Calculated properties

Crystal, Case, Theory, Remark, Result
reaction RuCp2* → Ru(cyclo[CCHCHCHCH])(Cp)* + H* on Ru(0001) precovered with 10.1 H per nm², supercell area of 1.59 nm², RPBE//rev-vdW-DF2, the search may have missed a lower arrangement of the layer; any barrier to entering the layer is left out, "E_a,app (from the gas-phase reactant) 0.90 eV"
one Cl atom replacing one O atom in amorphous In-Ga-Zn oxide (In:Ga:Zn atomic ratio 1:1:2), "where the host O had bonds of 1.88 Å to Ga and 2.02, 2.07 and 2.08 Å to Zn, Fermi level at the bottom of the conduction band, with respect to 1/2 Cl2 and 1/2 O2", HSE06, a learned potential made the glass; not checked against measurements; one site in one model; may include the glass's own relaxation, "E_form, charge state +1 1.85 eV"
F on O's site in a stack of amorphous HfO2 and amorphous SiO2 between TiN(001) electrodes with 1.7 more O per nm², "11.0 Å from the electrode's outer plane at interface 1 (with the amorphous HfO2) and 1.2 Å from the boundary between the oxides, in the amorphous HfO2, at a site bonded to 3 Hf, 8.6×10¹³ per cm²", r2SCAN, one site in one model, "equilibrium defect charge state at the electrode's Fermi level 1 e; change in the electrode's Bader electron count caused by the defect 0.39; Q_Bader(F) -0.80 e; nearest-neighbor distance of the F atom, to Hf 2.06 Å"
gaseous RuOBr2⁺, "doublet, cation of: dibromooxoruthenium", ωB97X-D3(BJ), -, zero-point energy 0.140 eV
an isolated pair of neutral Ti and As atoms, "lowest electronic state found, spin-unrestricted", scalar-relativistic r2SCAN, -, difference between the numbers of majority- and minority-spin electrons at 0.6 Å 1; difference between the numbers of majority- and minority-spin electrons at 0.7 Å 1; difference between the numbers of majority- and minority-spin electrons at 0.8 Å 1; difference between the numbers of majority- and minority-spin electrons at 0.9 Å 1; difference between the numbers of majority- and minority-spin electrons at 1 Å 3; difference between the numbers of majority- and minority-spin electrons at 1.1 Å 3
gas-phase dissociation Rh(NMe2) → Rh + NMe2, -, ωB97M-V//ωB97X-D3(BJ), not checked against measurements; a ground state's spin is unsure; an atom's spin-orbit lowering may be too small, BDE at 0 K 2.30 eV
amorphous TiO2 film surface with an areal OH density of 4.1/nm², "bis(acetylacetonato)dioxomolybdenum adsorbed, surface cell area 1.46 nm²", r2SCAN+rVV10, "a lower, reacted state exists; one patch of a glass that a learned potential made", "supercell dipole moment change due to adsorption, positive when the positive end points to the vacuum 1.30 e Å; ΔZPE for adsorption 0.06 eV; harmonic ΔS of adsorption at 250 °C and 1 bar -242 J/(mol K)"
gaseous CuO2, name: copper dioxide, B2GP-PLYP-D3(BJ)//ωB97X-D3(BJ), not checked against measurements; the double hybrid and the other functionals disagree, anion VDE 4.11 eV
"EtSH adsorbed on fluorinated bixbyite In2O3(111), with 3.4 bridging F per nm²", "intact molecule, surface coverage 0.56 nm^-2", ωB97M-V//r2SCAN+rVV10, not checked against measurements, adsorbate binding energy E_b (more negative = stronger binding) -1.11 eV
Ni3Sn-type MoRh3, -, r2SCAN + Boltzmann transport with electron-phonon scattering, this method missed its lab check, "phonon-limited electrical resistivity along a at 295 K 19.7 micro-ohm cm; electrical resistivity due to phonon scattering at 295 K, current along c 19.4 micro-ohm cm; phonon-limited electrical resistivity at 295 K from the direction-averaged conductivity 19.6 micro-ohm cm; λ_mfp at 295 K, from ρλ/ρ_e-ph 4.62 nm"
"loss of one H atom from adsorbed BH3 to the Rh(111) surface, leaving BH2* and H*, at a chlorine precoverage of 4.0 atoms per nm²", supercell area of 1.01 nm², RPBE//rev-vdW-DF2, not checked against measurements, energy of reaction with all species adsorbed separately -0.02 eV
amorphous In-Ga-Zn oxide (In:Ga:Zn = 1:3:2), "O atom (bonded to 2 In and 1 Ga; 3.69 Å from the defect) at interstitial H (charge +1; as a hydroxyl; nearest metals Ga at 2.5 Å, In at 2.6 Å, Zn at 2.7 Å, Ga at 2.9 Å and Ga at 3.3 Å)", LAK on r2SCAN geometries, such values missed their lab check; a learned potential made the glass, ¹⁷O C_Q 4.19 MHz